Simulation summary

formula & space group & system & functional & remark & result & experimental value \\
\hline
S1 Se4 Sn6 Te1 & P3m1, No. 156 & - & DFT-HSE06 & doubtful & computed smallest direct gap 0.318 eV & - \\
Al1 Ga4 N6 P1 & R3, No. 146 & on the lattice of Ga4AlBN6 & DFT-HSE06 & - & computed smallest direct gap 2.589 eV; hole mass (harmonic mean over directions) 1.367 m_e & - \\
ordered RbTe0.75Se0.25 & Pm, No. 6 & -1.5% biaxial strain in the (001) plane & M08-HX & - & computed smallest direct gap 3.918 eV & - \\
Au2Al2SeTe3 & C2 & - & MS2 & - & computed smallest direct gap 0.643 eV & - \\
LaYO3 (lanthanum yttrium oxide) & R-3, No. 148 & - & DFT-HSE06 & - & computed smallest direct gap 5.941 eV; hole mass (harmonic mean over directions) 1.441 m_e & - \\
ScYSe3 & P21/m & - & DFT-HSE06 & - & computed smallest direct gap 1.929 eV; hole mass (harmonic mean over directions) 0.536 m_e; shear modulus (Hill average) 21.39 GPa; Young's modulus (Hill average) 53.66 GPa; Poisson's ratio (Hill average) 0.255; longitudinal speed of sound in a polycrystal 3.775 km/s & - \\
CClF3 (chlorotrifluoromethane) & Cmc2_1, No. 36 & at 2 GPa & rVV10 & - & computed smallest direct gap 6.276 eV & - \\
CSe2 & Pa-3 & at 0.5 GPa & MS-PBEl & - & computed smallest direct gap 2.578 eV & - \\
černýite (copper cadmium tin sulfide) & - & +1% uniaxial strain along [100] & DFT-HSE06 & - & computed smallest direct gap 1.218 eV; energy relative to the unstrained cell 0.277 meV/atom; uniaxial stress, positive in tension 0.438 GPa & unstrained Cu2CdSnS4 (I-42m): band gap = 1.37 eV \\
Cd4 Mg2 S1 Se4 Te1 & Cm, No. 8 & - & DFT-PBEsol & - & computed smallest direct gap 0.961 eV & - \\
Ag1 F6 Na2 Tl1 & R3, No. 146 & - & SG4 & - & computed smallest direct gap 1.210 eV & - \\
Ga5P3As2 & C2 & +2.25% shear strain between [010] and [001] & M05-2X & - & computed smallest direct gap 4.471 eV & GaP0.6As0.4 (alloy, F-43m): smallest direct gap = 2.16 eV (polycrystal, 1e+17 carriers per cm³, 300 K, electroreflectance) \\